Calculated properties

Task: estimate the PBEsol result for a two-dimensional (2D) nanosheet of TiSSe.
Answer: work function 5.52 eV

Q: What does PBE give for a two-dimensional (2D) nanosheet of niobium diselenide (+2% uniaxial strain along a shortest lattice vector, other dimensions held)?
A: The work function is 5.57 eV.